Simulation summary

Hf2Ni2Pd (space group P4/mbm, tetragonal), (111)-oriented surface, spin-paired calculation
functional: DFT (r2SCAN)
surface energy: 2.09 J m⁻²

CrB-type LaGa (space group Cmcm), no spin
functional: DFT (r2SCAN)
ΔH_f: -0.69 eV per atom

chalcopyrite CdSnSb2
functional: r²SCAN+rVV10
mean atomic volume: 34.5 Å3/atom

YZrGa (space group I4/mmm), (001) surface
functional: RPBE
RPBE ΔE_ads(*O): -1.75 eV